{"compound": "hydrogenated amorphous silicon nitride (SiN:H) with 20% H (modelled as Si44N62H26)", "system": "reaction Si-N + CH3OH → Si-OCH3 + H-N of one molecule with one Si-N bond, at one 1.76 Å bond picked as typical, with the attacked Si bonded to 4 N, and the leaving N to 3 Si at angles of 120° and 122° to the bond", "method": "PBE0-D3(BJ) on r²SCAN+rVV10 geometries", "remark": "barely checked against measurements; the glass is a bond-switching model; probably about 0.2 eV too low, to judge by coupled cluster on molecules; the highest of 2 saddles; the attacked bond doesn't fully break; includes a lasting rearrangement of the glass; a higher saddle may lie on the way", "relative TS energy ΔE_TS (w.r.t. the gas-phase reactant and guest-free glass) [eV]": 3.04}
{"compound": "amorphous SiO2", "system": "one CH4 molecule, at one cell's bottleneck, in a ring of 9 Si and 9 O atoms, centred 2.59 Å from the nearest atom of the undisturbed glass, closest contact H to O 2.31 Å, at the transition state", "method": "r²SCAN+rVV10", "remark": "a learned potential made the glass", "highest harmonic vibrational wavenumber of the guest in the rigid glass [cm-1]": 3180, "2nd highest harmonic frequency of the guest (host atoms fixed) [cm-1]": 3170, "harmonic vibrational frequency of the guest's 3rd highest mode with the glass atoms frozen [cm-1]": 3150, "4th highest harmonic vibrational wavenumber of the guest in the rigid glass [cm-1]": 3040, "5th highest harmonic vibrational wavenumber of the guest in the rigid glass [cm-1]": 1560, "6th highest harmonic vibrational wavenumber of the guest in the rigid glass [cm-1]": 1550}
{"compound": "aqueous oxidation of the Si-Si bond of Si(OSiH3)(SiH3)(OH)-SiH3 (a cluster model of silicon with oxygen) by peracetic acid", "system": "multistep oxidation in 1 M etchant with 3 extra explicit solvent waters", "method": "ωB97M-V/C-PCM//B3LYP-D4", "remark": "this method missed its lab check", "Gibbs free energy of the reactant complex relative to the separated reactants at 25 °C [kJ/mol]": 25.7, "free energy of activation from the separated reactants to the first transition state at 25 °C (Si–O bond formation with 3 hydrogen transfers) [kJ/mol]": 82.3, "Gibbs energy of the addition intermediate at 25 °C measured from the isolated reactants [kJ/mol]": 54.7, "ΔG(TS2) vs. separated reactants (Si–O forming, Si–Si and O–O breaking, 2 H transfers, 25 °C) [kJ/mol]": 89.8, "product-complex free energy at 25 °C, referenced to the free reactants [kJ/mol]": -529.7}
{"compound": "reaction Rh(CH2CHCHCH2)Cp(g) + 47/4 O2(g) → Rh(s) + 9 CO2(g) + 11/2 H2O(g)", "method": "rev-vdW-DF2", "remark": "this method missed its lab check, putting depositions too far uphill", "reaction energy from total electronic energies [eV]": -50.04, "ΔG at 200 °C with each gas at 1 bar [eV]": -50.60, "ΔG at 300 °C with each gas at 1 bar [eV]": -50.79, "ΔG at 400 °C with each gas at 1 bar [eV]": -50.99}
{"compound": "gas-phase dissociative electron attachment e⁻ + TiCpBr3 → TiBr3 + Cp⁻", "method": "PBE0-D3(BJ)//ωB97X-D3(BJ)", "remark": "not checked against measurements", "thermochemical onset at 0 K [eV]": 1.41}
{"compound": "Si0.5Ge0.5(100)-(2×1), with one Cl on each dimer atom versus amorphous SiO2 with 4.1 OH per nm²", "system": "initial uptake of Si2H6 with no inhibitor, p_precursor = 10 Pa", "method": "transition-state theory on rev-vdW-DF2//r²SCAN+rVV10 (no better than guessing on published processes)", "remark": "this method missed its lab check on sticking probabilities; first steps on ideal surfaces, not a film's selectivity; one patch of a glass that a learned potential made; the limits are for a further step that takes 1 s or no time; the slab has a lower form; this approach missed its lab check on selectivity; uptake on Cl-terminated SiGe may be too low", "lower limit of [log10 R_uptake(Cl-terminated SiGe) − log10 R_uptake(SiO₂)] at 400 °C": -2.8, "lower limit of [log10 R_uptake(Cl-terminated SiGe) − log10 R_uptake(SiO₂)] at 500 °C": -2.3, "lower limit of [log10 R_uptake(Cl-terminated SiGe) − log10 R_uptake(SiO₂)] at 600 °C": -1.9, "upper limit of log10(uptake rate on Cl-terminated SiGe / uptake rate on SiO₂) at 400 °C": -0.5, "upper limit of log10(uptake rate on Cl-terminated SiGe / uptake rate on SiO₂) at 500 °C": -0.3, "upper limit of log10(uptake rate on Cl-terminated SiGe / uptake rate on SiO₂) at 600 °C": -0.2}
{"compound": "gas-phase dissociation RuMeF → RuMe + F", "method": "r²SCAN-D4//ωB97X-D3(BJ)", "remark": "not checked against measurements", "dissociation energy at 0 K [eV]": 4.70}
{"compound": "atomic H adsorbed on bare Au(111)", "system": "coverage 0.86 per nm²", "method": "r²SCAN+rVV10", "remark": "the real surface's reconstruction is left out", "shortest H-Au bond length between adsorbate and surface [angstrom]": 1.87}
{"compound": "the gas-phase reaction InCl2(OtBu) → InCl(OtBu) + Cl", "method": "a collision-limit estimate on ωB97M(2)//PBE0-D3(BJ)", "remark": "not checked against measurements", "upper-bound log10 k(p→∞) at 200 °C, with k in s⁻¹": -23.3, "upper-bound log10 k(p→∞) at 300 °C, with k in s⁻¹": -16.3, "upper-bound log10 k(p→∞) at 400 °C, with k in s⁻¹": -11.3}
{"compound": "a-Al₂O₃/β-Ga₂O₃(-201)", "system": "O atom (bonded to 3 Al at 1.76 to 1.93 Å; 5.0 Å into the amorphous Al2O3 from the interface) in a stack", "method": "HSE", "remark": "one small model of the interface; the glass has partly ordered", "q_O (IAO, ground state) [e]": -0.90}
{"compound": "acid dissociation [MnO₃(OH)]⁻ ⇌ [MnO₄]²⁻ + H⁺ in aqueous solution", "method": "PBE0-D3(BJ)/SMD//B3LYP-D4 with no outer waters and a literature proton hydration energy", "remark": "the same calculation in ωB97M-V/SMD missed its lab check; the method's mean absolute error on like measurements is 4.1 log units", "pKa value at 25 °C": 12.9}
{"compound": "rearranged form of amorphous InGaZnO4 with OH, after replacing 3.4 OH per nm² by F", "system": "removal of one surface atom as InF3(g), 1.16 nm² cell", "method": "r²SCAN+rVV10", "remark": "not checked against measurements; an upper bound; one patch of a glass that a learned potential made", "removal energy at the easiest site found, with any ligands taken from the surface [eV]": 6.29}
{"compound": "amorphous Al2O3 with 7.2 OH per nm²", "system": "reaction [CHO2]* + MoCl5 → Cl* + [CHO2]MoCl4* at a full inhibitor layer of HCOOH (bound by HCOOH + OH* → CHO2* + H2O; 4.5 per nm²), 1.11 nm² cell, gas at 10 Pa", "method": "transition-state theory on HSE06-D3(BJ)//r²SCAN+rVV10", "remark": "not checked against measurements; an unconfirmed saddle; in the adsorbed product the ligand only bridges to the surface; one patch of a glass that a learned potential made; the product can fall back, so it assumes a further step that takes 1 s; the slab has a lower form; with estimated vibrations", "log₁₀ of the net reaction rate per surface site (s⁻¹) at 250 °C, side reactions ignored": -9.0, "log₁₀ of the net reaction rate per surface site (s⁻¹) at 400 °C, side reactions ignored": -10.2, "log₁₀ of the net reaction rate per surface site (s⁻¹) at 550 °C, side reactions ignored": -10.9}
{"compound": "c-Si", "system": "Se at a substitutional site, defect charge +1, spin moment 1 μ_B, phonon-electron scattering not included", "method": "r²SCAN + T-matrix and Boltzmann transport", "remark": "this method missed its lab check on dopants that give free carriers; leaves out scattering by the defect's spin or reorientation; rough, as it's largely extrapolated to long waves", "lattice part of the thermal conductivity at 300 K with 1 × 10²¹ defects per cm³ [W/(m K)]": 25.8}
{"compound": "clean (110) surface of NiAl", "system": "Xe atom (no bond to the surface) of reacted XeF2 (split into Xe (with no bond to the surface) and 2 × F (on Al)), adsorbed at a surface density of 1.08 × 10¹⁴ per cm²", "method": "r²SCAN ΔSCF on r²SCAN+rVV10 geometries", "remark": "its lab check passed, but had no case like this; other products may be lower; the hole is probably overscreened in this small cell", "Xe 3d5/2 binding energy (referenced to the Fermi level, calibrated to one measured line) [eV]": 670.30}
{"compound": "dissociation of adsorbed CH₃Cl into CH₃* and Cl* on Si-terminated NiSi₂(111)", "method": "rev-vdW-DF2", "remark": "this method missed its lab check", "activation energy from the adsorbed reactant [eV]": 0.83, "E_a,app (from the gas-phase reactant) [eV]": 0.57}
{"compound": "bare Ru(0001) slab", "system": "C atom (in C2H6N; bonded to 3 H and N; one of 2 alike) of the adsorbed product of the step SiMe3* → SiMe2* + Me* (earlier: SiMe3(NMe2) dissociates at its bond to NMe2), adsorbed at a surface density of 0.99 × 10¹⁴ per cm²", "method": "PBEsol ΔSCF on r²SCAN+rVV10 geometries", "remark": "its lab check passed, but had no case like this; the product may have lower forms", "C 1s binding energy (referenced to the Fermi level, calibrated to one measured line) [eV]": 285.20}
{"compound": "a-In–Ga–Zn–O with cation ratio In:Ga:Zn = 3:1:2", "system": "O atom (bonded to 1 In, 1 Ga and 1 Zn; 3.19 Å from the defect) at an O vacancy holding one H (charge +1; as H on metal; the missing O was bonded to 3 In and 1 Ga; nearest metals In at 2.0 Å, In at 2.2 Å, In at 2.3 Å, Ga at 2.8 Å and Zn at 3.2 Å)", "method": "HSE06 on r²SCAN geometries", "remark": "such values missed their lab check; a learned potential made the glass", "electric quadrupole coupling constant C_Q of the O-17 nucleus [MHz]": 5.23}
{"compound": "SiO₂/4H-SiC structure with polar interfaces", "system": "Si atom (bonded to 3 O at 1.62 to 1.64 Å and 1 C at 1.87 Å; 3.2 Å from the defect's centre; 1.2 Å into the amorphous SiO2 from the interface at the C face (000-1) of 4H-SiC) at interstitial H (charge 0; spin moment 1 μB; 0.3 Å into the amorphous SiO2 from the interface at the C face (000-1) of 4H-SiC) in a stack", "method": "r²SCAN ΔSCF on HSE06 geometries", "remark": "atoms' shifts narrowly missed their lab check; one small model of the interface; the mean of any spin-split line; the frozen core made Si's shifts 12% too large in test molecules", "Si 2p core-level shift (CLS) referenced to the same atom in the defect-free cell [eV]": 0.03}
{"compound": "a-Si₃N₄ with 4.3 NH₂/nm² and 4.3 NH/nm²", "system": "bis(ethylcyclopentadienyl)ruthenium adsorbed on a full inhibitor layer of trichloro(propyl)silane (bound by Si(nPr)Cl3 + H* → SiC3H7Cl2* + HCl; 2.6 per nm²), lateral cell area: 1.16 nm²", "method": "HSE06-D3(BJ)//r²SCAN+rVV10", "remark": "not checked against measurements; one patch of a glass that a learned potential made; the slab has a lower form", "molecular ΔE_ads (negative for binding) [eV]": -0.90}
{"compound": "gaseous AlCl3(thf)", "system": "name: trichloro(tetrahydrofuran)aluminium", "method": "ωB97X-D3(BJ)", "largest Cl–Al–O bond angle [deg]": 103}
{"compound": "CuAl", "space_group": "C2/m", "system": "Al self-interstitial, one Cu displaced off-site, unit-cell angle β = 125°", "method": "r²SCAN + dilute-defect thermodynamics", "remark": "not checked against measurements", "low-temperature effective formation energy at exact stoichiometry [eV]": 0.88}
{"compound": "gaseous Fe(CO)3(CNMe)", "system": "name: tricarbonyl(methyl isocyanide)iron", "method": "binary-encounter-Bethe (BEB) theory on Hartree-Fock orbitals with an ωB97M-V threshold", "remark": "not checked against measurements; Hartree-Fock's electronic state may differ from DFT's; a ground state's spin is unsure", "peak electron-impact TICS [Å²]": 16.4, "electron energy E_max at peak ionization cross section [eV]": 95}
{"compound": "RhH adsorbed on Si-terminated MnP-type RhSi(011) (axes b < a < c)", "method": "rev-vdW-DF2", "sum of net atomic Bader charges over the adsorbate [e]": -0.79, "adsorption-induced work function shift Δφ for a surface area of 1.58 nm² per adsorbate [eV]": 0.01, "highest-frequency harmonic mode of the adsorbate [cm-1]": 1532}